rev-vdW-DF2//r²SCAN+rVV10 run on otherwise H-passivated 4H-SiC(000-1) surface with bilayer-high steps, reaction SiH3* + H* → SiH2* + H2(g) (elimination from an adsorbed fragment; the group's H leaves with the other site's H, and its Si atom bonds to that site) at an atom of a step's edge and a top atom bonded to it (Si-SiH3 and C-H), lateral cell area of 2.62 nm² (remark: not checked against measurements) finished: reaction energy (to the separated products) = 1.99 eV, reaction energy (to the adsorbed products, before desorption) = 1.94 eV, desorption energy of the gaseous product = 0.05 eV
r²SCAN+rVV10 run on amorphous Si3N4 with 4.3×10¹⁴ cm⁻² NH2 and 4.3×10¹⁴ cm⁻² NH, reaction [C5H7O2]* + MoCp2H2 → H* + [C5H7O2]MoH(C5H5)2 (MoCp2H2 = bis(cyclopentadienyl)dihydridomolybdenum) at a full inhibitor layer of acetylacetone (enol) (bound by Hacac + NH2* → C5H7O2* + NH3; 3.4 per nm²), less one molecule per cell,, slab cell with a surface area of 1.16 nm² (remark: not checked against measurements; its edge-sharing tetrahedra may be unusually reactive; one patch of a glass that a learned potential made; the separated products may be too high; the slab has a lower form) finished: reaction energy (from the separated reactants to the separated products) = 1.46 eV
rev-vdW-DF2 run on the reaction Ta(NH2)F5* → Ta(NH)F5* + H* on N-terminated ε-TaN(10-11) (remark: this method puts whole depositions too far uphill; a bond is so stretched that an adsorbate may be little more than its pieces) finished: reaction energy (each species adsorbed separately) = -1.28 eV
r²SCAN+rVV10//rev-vdW-DF2 run on the reaction CHCHCHCCHCO* + O* → CCHCHCCHCO* + OH* on Ir(111) (remark: not checked against measurements) finished: reaction energy (each species adsorbed separately) = 0.40 eV
HSE06-D3(BJ)//r²SCAN+rVV10 run on bare m-HfO2(001) surface, etch step (*F)3(*O)2(*OH)HfF → the surface without it + HfF4(g) (HfF4 leaving; once the site has reacted with 4 HF), A = 1.06 nm² per surface cell (remark: not checked against measurements; the surface is metastable, as it has a lower form) finished: reaction energy (to the separated products) = 3.60 eV, desorption energy of the gaseous product = 2.73 eV
RPBE//r²SCAN+rVV10 run on amorphous SiO2 with 1.4 free OH per nm², etch step (*O)3Si(OH) + HCl(g) → (*O)2SiCl(OH) + *OH (HCl breaking the Si-O back bond), at the Si that starts bonded to O at 1.62, O at 1.64, O at 1.64 and O at 1.66 Å, whose 1.66 Å bond breaks, 1.45 nm² cell (remark: not checked against measurements; one patch of a glass that a learned potential made; one site of one small amorphous model; other bonds change too; the surface is metastable, as it has a lower form) finished: reaction energy (from the separated reactants to the product) = -0.97 eV
rev-vdW-DF2//r²SCAN+rVV10 run on bare (110) face of molybdenum, reaction Si(nBu)(OH)3 → C4H11O3Si* + H* (by O-H scission; Si(nBu)(OH)3 = butyltrihydroxysilane), slab cell with a surface area of 1.12 nm² (remark: not checked against measurements) finished: reaction energy (from the separated reactants to the adsorbed products, with the surface annealed) = -3.15 eV
RPBE//rev-vdW-DF2 run on reaction Ir(acac)3* + H* → Ir(acac)2* + Hacac* on Si-terminated IrSi(011) (axes b < a < c), Hacac: acetylacetone (enol), acac: acetylacetonate (remark: this method puts whole depositions too far uphill) finished: reaction energy (each species adsorbed separately) = -2.39 eV
r²SCAN+rVV10 run on bare (110) face of tungsten, reaction Ru(dmbd)(CO)3 → C9H9O3Ru* + H* (by C-H scission; Ru(dmbd)(CO)3 = tricarbonyl(2,3-dimethylbutadiene)ruthenium), slab cell with a surface area of 1.13 nm² (remark: not checked against measurements) finished: reaction energy (from the separated reactants to the adsorbed products) = -5.79 eV
RPBE//rev-vdW-DF2 run on reaction SiBr* + H* → HBr* + Si* on Si-terminated C54-TiSi2(111) (remark: not checked against measurements; the surface itself rearranges) finished: reaction energy (each species adsorbed separately) = 0.92 eV
optB88-vdW//rev-vdW-DF2 run on elementary step CH3NH2* + * → CH3* + NH2* on Si-terminated NiSi2(111) (remark: not checked against measurements) finished: reaction energy (each species adsorbed separately) = -1.05 eV
optB88-vdW//rev-vdW-DF2 run on reaction Rh(CH3)(PF3)2* + H* → Rh(PF3)2* + CH4* on the Rh(111) surface (remark: this method puts whole depositions too far uphill) finished: reaction energy (each species adsorbed separately) = -0.12 eV
r²SCAN+rVV10//rev-vdW-DF2 run on reaction Ru(acac)* + H* → Ru* + Hacac* on Ru(0001), Hacac: acetylacetone (enol), acac: acetylacetonate (remark: this method puts whole depositions too far uphill) finished: reaction energy (each species adsorbed separately) = 0.38 eV
r²SCAN+rVV10 run on Si(100)-(2×1):H with one H per dimer atom, reaction SiH3Me → SiH2Me* + H* (opening one of the surface's Si-Si bonds; SiH3Me = methylsilane), slab cell with a surface area of 1.18 nm² (remark: not checked against measurements) finished: reaction energy (from the separated reactants to the adsorbed products) = -0.25 eV
r²SCAN+rVV10 run on organosilicate glass (SiCOH) with two methyl groups to three Si (modelled as Si27C18O45H54), reaction Si-O + H2 → Si-H + H-O of one molecule with one Si-O bond, mean over 3 typical bonds (remark: this method missed its lab check on reaction energies; the glass is a bond-switching model) finished: reaction energy (from the free gas and the empty glass, negative if favourable) = 1.21 eV
rev-vdW-DF2//r²SCAN+rVV10 run on AlN(0001) with every outermost Al atom capped, 75% by NH2 and 25% by NH3, reaction N-H* + Hf(MeCp)2Me2 → N-Hf(MeCp)Me2* + MeCpH (Hf(MeCp)2Me2 = dimethylbis(methylcyclopentadienyl)hafnium), slab cell with a surface area of 1.00 nm² (remark: not checked against measurements; the polar slab has an unscreened field) finished: reaction energy (from the separated reactants to the adsorbed products) = -0.16 eV, reaction energy (from the separated reactants to the separated products) = 0.28 eV, desorption energy of the gaseous product = 0.45 eV
rev-vdW-DF2 run on reaction CuI* → Cu* + I* on Al-terminated θ-CuAl2(001) precovered with 10.9 Al per nm², lateral cell area: 1.46 nm² (remark: this method puts whole depositions too far uphill; an adsorbed state may be short-lived; it may split as it lands) finished: reaction energy (each species adsorbed separately) = -0.32 eV
rev-vdW-DF2//r²SCAN+rVV10 run on bare (0001) face of cobalt, reaction Hf(NMe2)4 → C8H23HfN4* + H* (by C-H scission; Hf(NMe2)4 = tetrakis(dimethylamido)hafnium) at a full inhibitor layer of acetic acid (bound by AcOH → C2H3O2* + ½ H2; 6.8 per nm²), slab cell with a surface area of 1.47 nm² (remark: not checked against measurements; a product has no bond to the surface, and might desorb; the inhibitors move aside, over an unknown barrier) finished: reaction energy (from the separated reactants to the adsorbed products) = 0.52 eV
optB88-vdW//r²SCAN+rVV10 run on Cu2O(100) with 5.6 bridging OH/nm² (model of native copper oxide), reaction O-H* + Ru(tmm)(CO)3 → O-Ru(CO)3(tmm·H)* (Ru(tmm)(CO)3 = tricarbonyl(trimethylenemethane)ruthenium) at a full inhibitor layer of acetylacetone (enol) (bound by Hacac + OH* → C5H7O2* + H2O; 2.8 per nm²), slab cell with a surface area of 1.43 nm² (remark: not checked against measurements) finished: reaction energy (from the separated reactants to the adsorbed products) = 1.80 eV
HSE06-D3(BJ)//r²SCAN+rVV10 run on hydroxylated (-111) surface of monoclinic ZrO2, with 4.5 bridging OH groups per nm², reaction O-H* + MoO2Br2 → O-MoO2Br* + HBr, slab cell with a surface area of 1.33 nm² (remark: not checked against measurements) finished: reaction energy (from the separated reactants to the adsorbed products) = -2.47 eV, reaction energy (from the separated reactants to the separated products) = -2.00 eV, desorption energy of the gaseous product = 0.47 eV
r²SCAN+rVV10//rev-vdW-DF2 run on Al–I bond cleavage (Al(N(CH3)2)3I* → Al(N(CH3)2)3* + I*) on the Al/Sc termination of Al3Sc(111) (remark: this method puts whole depositions too far uphill) finished: reaction energy (each species adsorbed separately) = -0.31 eV
rev-vdW-DF2 run on decomposition of surface-bound CH2C(CH)CH to CH2CCH* and CH* on Ru/Si-terminated CsCl-type RuSi (110) (remark: not checked against measurements) finished: reaction energy (each species adsorbed separately) = 0.19 eV
rev-vdW-DF2 run on cleavage of bromine from surface-bound TaBr3, with TaBr2 and Br both staying adsorbed, on Al3Ta(110) terminated by aluminum (remark: this method puts whole depositions too far uphill) finished: reaction energy (each species adsorbed separately) = -0.07 eV
RPBE//rev-vdW-DF2 run on the reaction MoI4* + H* → MoI3* + HI* on Si-terminated Mo3Si(110) (remark: this method puts whole depositions too far uphill) finished: reaction energy (each species adsorbed separately) = 0.11 eV